Calculated properties

Within r2SCAN+rVV10, a (100)-oriented surface of tetragonal MoRh2Co (space group I4/mmm, tetragonal) (5.6 Å thin film) is found to have a net magnetic moment μ of 0.61 μB per atom.

Within r2SCAN-L, tetragonal Ti2Te (space group I4/mmm, tetragonal) is found to have a DOS within ~0.4 eV of E_F of 0.885 states/eV per atom.

CaCuSn (space group Pnma) was studied in OFR2, where its DOS within ~0.4 eV of E_F equals 0.421 states/eV per atom.

Within DFT-r2SCAN, I incorporated on the Te sublattice (I_Te) in tetragonal MgCd2HgTe4 (space group I-4, tetragonal) (on 1 of 16 sublattice sites) is found to have an a-axis lattice constant of 6.614 Å, a lattice parameter c of 13.03 Å, an average of the 4 shortest interatomic distances from the doping site of 3.136 Å and a change in cell volume per atom of 1.859 %.

A (101)-oriented surface of tetragonal Sc2PdCu2 (space group I4/mmm, tetragonal) (9.6 Å thin film) was studied in r2SCAN+SOC, where its DOS within ~0.2 eV of E_F equals 0.661 states/eV per atom.

A (110)-oriented surface of tetragonal MgHfZrAg (space group P4mm, tetragonal) (8.9 Å thin film) was studied in DFT-HSE06, where its theoretical band gap E_g equals 0.00 eV.

A neutral Al interstitial in Ga3Al3PAs5 (space group P1) (24-atom cell, from the pure elements) was studied in DFT-PBEsol (remark: doubtful), where its E_form equals 2.24 eV.

A (100)-oriented surface of tetragonal YPt2Cu (space group I4/mmm, tetragonal) (8.2 Å thin film) was studied in r2SCAN+SOC, where its theoretical band gap E_g equals 0.00 eV.

A (100)-oriented surface of monoclinic Ca2AgCu2 (space group C2/c, monoclinic) (14.2 Å thin film) was studied in HISS, where its DOS within ~0.2 eV of E_F equals 0.398 states/eV per atom.

monoclinic La8AgGa2 (space group C2/m, monoclinic) was studied in DFT-HSE06, where its theoretical band gap E_g equals 0.00 eV.

A neutral Si-site vacancy (V_Si) in C40 chromium disilicide (simulation box of 27 atoms) was studied in DFT-r2SCAN, where its mean outward relaxation of the nearest neighbours around the defect equals -0.044 Å and its displacement d_max of the most displaced host atom equals 0.198 Å.

Mg incorporated on the Ag sublattice (Mg_Ag) (next to 9 Ag and 3 Ru) in trigonal RuCoAg2 (space group P-3m1, trigonal) (25% Mg substitution) was studied in PBEsol+DMFT, where its largest persistent d-electron local moment in the paramagnet equals 1.249 Bohr magnetons and its largest instantaneous d-electron local moment equals 1.796 Bohr magnetons.

Within DFT-HSE06, a (0001)-oriented surface of trigonal Cs3Bi2Cl9 (cesium nonachlorodibismuthate) (space group P321, trigonal) (9.4 Å thin film) is found to have an IP of 6.93 eV.

Within HISS, BaAgSi (space group P63/mmc) is found to have a theoretical band gap E_g of 0.00 eV.

orthorhombic NpSb2 (neptunium diantimonide) (space group Cmce, orthorhombic) was studied in DFT-HSE06, where its DOS within ~0.4 eV of E_F equals 0.326 states/eV per atom, its electron spin polarization in an energy window around E_F equals 26.19 % and its largest on-site spin moment equals 3.692 Bohr magnetons. In experiments on it, the ordered moment is 1.9 μB (LaSb2 type, for Np).

A (100)-oriented surface of tetragonal SrCu2As2 (space group P4/nmm, tetragonal) (6.4 Å thin film) was studied in DFT-r2SCAN, where its DOS within ~0.2 eV of E_F equals 0.447 states/eV per atom.